Simulation summary

formula & symmetry & theory & result \\
\hline
RuSi$_{2}$ & Cmce, No. 64 & the study of doping limits (r2SCAN, against HSE06's band edges) & n-type doping limit below the conduction-band bottom 0.13 eV; p-type doping limit above the valence-band top -0.69 eV \\
Cu$_{2}$HgSiSe$_{2}$S$_{2}$ & C2, No. 5 & the study of doping limits (r2SCAN, against HSE06's band edges) & n-type doping limit below the conduction-band bottom 0.456 eV; p-type doping limit above the valence-band top 0.03 eV \\
chalcopyrite CuGaTe$_{2}$ & - & the study of doping limits (r2SCAN, against HSE06's band edges) & n-type doping limit below the conduction-band bottom 0.61 eV; p-type doping limit above the valence-band top -0.38 eV; lower doping limit -0.38 eV \\
CuInSiTe4 & I-4 & the study of doping limits (r2SCAN, against HSE06's band edges) & n-type doping limit below the conduction-band bottom 0.80 eV; p-type doping limit above the valence-band top 0.25 eV; higher doping limit 0.80 eV \\
YBiMgSe4 & P2/m & the study of doping limits (r2SCAN+rVV10, against HSE06's band edges) & n-type doping limit below the conduction-band bottom 0.93 eV; p-type doping limit above the valence-band top 0.35 eV; higher doping limit 0.93 eV \\
wurtzstannite Cu$_{2}$HgGeS$_{4}$ & - & the study of doping limits (r2SCAN, against HSE06's band edges) & n-type doping limit below the conduction-band bottom 0.33 eV; p-type doping limit above the valence-band top 0.18 eV \\
Ag2CdSiTe3S & Cm & the study of doping limits (r2SCAN, against HSE06's band edges) & n-type doping limit below the conduction-band bottom 0.67 eV; p-type doping limit above the valence-band top 0.01 eV; lower doping limit 0.01 eV \\
BaAu2SnS4 & C2221 & the study of doping limits (r2SCAN, against HSE06's band edges) & n-type doping limit below the conduction-band bottom 0.39 eV \\
CaGa$_{2}$S$_{4}$ & Cccm, No. 66 & the study of doping limits (r2SCAN+rVV10, against HSE06's band edges) & n-type doping limit below the conduction-band bottom 0.93 eV; p-type doping limit above the valence-band top 0.58 eV \\
beta-AgGaO$_{2}$ & - & the study of doping limits (r2SCAN, against HSE06's band edges) & n-type doping limit below the conduction-band bottom -0.391 eV \\
Li$_{2}$ZnSiTe$_{4}$ & I$\bar{4}$2m, No. 121 & the study of doping limits (r2SCAN+rVV10, against HSE06's band edges) & n-type doping limit below the conduction-band bottom 0.79 eV; p-type doping limit above the valence-band top 0.52 eV \\
Lu$_{3}$AlO$_{6}$ & R$\bar{3}$, No. 148 & the study of doping limits (r2SCAN, against HSE06's band edges) & n-type doping limit below the conduction-band bottom 0.33 eV; p-type doping limit above the valence-band top 0.64 eV \\